DFT results

V₂Nb₃C₂N₃ in P3m1, no. 156, neutral nitrogen-site vacancy (next to 6 Nb), cell size N_atoms = 40
functional: HSE
DOS within ~0.4 eV of EF: 0.376 states/eV per atom

SrCaZr2O6 in I-42m
functional: HSE
alloy formation enthalpy from the I4/mcm parent compounds SrZrO₃ and CaZrO₃: -0.020 meV atom⁻¹